interstitial C at the asymmetric 70° grain boundary (10 -6 -4 1)/(8 -6 -2 -9) in hcp Ru, site ranked 2 of 94 from the most stable by a learned potential, 0.99 solute atoms per nm²; PBEsol (remark: not checked against measurements); solute energy relative to that at its most favourable site in bulk Ru (negative values indicate a segregation tendency) -1.71 eV